First-principles data

| formula | case | method | remark | result |
|---|---|---|---|---|
| adsorbate-free hexagonal-phase La2O3(0001) | ordered monolayer of the thiol C8H18S (R-SH → RS* + H*, R = octyl, H* on a surface anion), Γ = 3.74 molecules nm⁻², 2/cell | rev-vdW-DF2 | not checked against measurements; includes a rearrangement of the surface | reaction energy per molecule (from the uncoated surface and the gas, negative if favourable) -1.91 eV; reaction energy per area (from the uncoated surface and the gas, negative if favourable) -7.2 eV/nm² |
| clean wz-ZnO(10-10) surface | ordered monolayer of the thiol C7H8S (R-SH → RS* + H*, R = benzyl, H* on a surface anion), Γ = 3.98 molecules nm⁻², 2/cell | BEEF-vdW on rev-vdW-DF2 geometries | not checked against measurements | reaction energy per molecule (from the uncoated surface and the gas, negative if favourable) -1.94 eV |
| bare (001) surface of the monoclinic polymorph of WO3 | ordered monolayer of the phosphonic acid C6H2F5O3P (R-PO(OH)2 → RPO3H* + H*, R = pentafluorophenyl, H* on a surface anion), Γ = 3.69 molecules nm⁻², 2/cell | rev-vdW-DF2 | not checked against measurements; protons moved, so the layer isn't quite the equation's product | reaction energy per molecule (from the uncoated surface and the gas, negative if favourable) -2.18 eV; reaction energy per area (from the uncoated surface and the gas, negative if favourable) -8.0 eV/nm² |
| bare tetragonal SrTiO3(001), TiO2-ended | ordered monolayer of the phosphonic acid C4H11O3P (R-PO(OH)2 → RPO3H* + H*, R = butyl, H* on a surface anion), 4.95 molecules per nm², 3 per cell | r2SCAN+rVV10 on rev-vdW-DF2 geometries | not checked against measurements; a proton has passed between the heads, so the equation gives their average form | reaction energy per molecule (from the uncoated surface and the gas, negative if favourable) -2.97 eV |